Simulation summary

* In3AlP3Sb [Cm], neutral P-on-Al antisite, 32-atom cell, from the pure elements: vdW-DF3-opt2 (remark: doubtful: it includes the strain energy of another functional's geometry) energy of formation 2.22 eV
* Ir-Co compound IrCo7 [No. 166], (11-20) surface, film 6.3 angstroms in thickness: DFT (r2SCAN) (remark: doubtful: the cells may be in different spin or electronic states, so their differences needn't come from the stated change) surface energy γ 2.53 J/m2
* B2 ThSe(110) slab, film 10.2 angstroms in thickness: DFT (r2SCAN) E_vac − EF 2.32 eV
* Rh2Zn4GeSi(11-20) slab [No. 187], film 8.1 angstroms in thickness: r²SCAN+SOC (remark: doubtful: it includes the strain energy of another functional's geometry) surface energy γ 1.29 J/m2
* manganese nitride (Mn3N), (11-20)-cut slab, ≈8 Å thick, Mn → Ni substitution at the outermost Mn sites: PBEsol+DMFT maximum dynamically screened moment of a d shell in the paramagnetic state 1.181 Bohr magnetons, max. d-shell μ_inst 2.422 Bohr magnetons, quasiparticle mass renormalisation 1.802
* Sc-Ru-Ir compound Sc3Ru2Ir [No. 164]: DFT (PBEsol) near-Fermi-level density of states (DOS, window half-width ≈ 0.4 eV) 0.648 states/eV per atom, Voigt–Reuss–Hill shear modulus 72.27 GPa, VRH-averaged elastic modulus E 189.4 GPa, C11 258.1 GPa, C12 116.8 GPa, C13 124.5 GPa
* barium palladium gallium antimonide (Ba2Pd4GaSb3) [No. 115], neutral gallium on the antimony site (4-fold site), supercell of 30 atoms: BEEF-vdW near-Fermi-level density of states (DOS, window half-width ≈ 0.4 eV) 0.566 states/eV per atom
* Ba-Sr-Pd-Cd compound Ba5SrPd4Cd4 [No. 12]: DFT (r2SCAN) density 6.124 g/cc, mean nearest-neighbour distance 3.055 Å, lattice constant a 6.485 Å, b 21.27 Å, cell parameter along the c axis 6.487 Å, β angle of the conventional unit cell 91.68 °
* CdZn3Se2Te2 [No. 156], aluminum on the cadmium site, 1 out of 4: mBEEF (remark: doubtful: it includes the strain energy of another functional's geometry) substitution energy 0.52 eV
* A15 Nb3Al [Pm-3n]: MS1 near-Fermi-level density of states (DOS, window half-width ≈ 0.4 eV) 1.210 states/eV per atom
* VMo [Fd-3m], (110) surface, 12.9 Å film: r²SCAN+D3(BJ)-ATM calculated band gap Eg 0.00 eV
* Ti-W compound TiW [No. 146], neutral hydrogen at an interstitial site, supercell of 32 atoms: DFT (r2SCAN) greatest distance moved by any host atom 0.031 Å
* yttrium lutetium sulfide (YLuS3) [No. 63]: PET-MAD-S 1.6 (machine-learned potential) Voigt–Reuss–Hill shear modulus 35.31 GPa, VRH-averaged elastic modulus E 93.09 GPa, Poisson's ratio νH in the Hill approximation 0.318, speed of sound (longitudinal, polycrystalline) 4.938 km/s, isotropic aggregate VS 2.550 km/s, elastic Debye temperature θD 303.3 K
* Pd-Au-In compound Pd8AuIn2 [No. 71]: PET-OMat-S (machine-learned potential) (remark: without LO-TO splitting) top zone-centre optical mode 197 1/cm
* Ti-Ta-Mn compound TiTa3Mn8 [No. 156], zirconium on the tantalum site (next to 12 Mn, 3 Ta and 1 Ti), 1 out of 9: PBEsol+DMFT maximum dynamically screened moment of a d shell in the paramagnetic state 0.657 Bohr magnetons, max. d-shell μ_inst 2.104 Bohr magnetons
* tantalum molybdenum carbide (Ta2Mo2C3) [No. 12], (001) surface, film 10.4 angstroms in thickness: PET-OMAD-S (machine-learned potential) surface energy γ 2.28 J/m2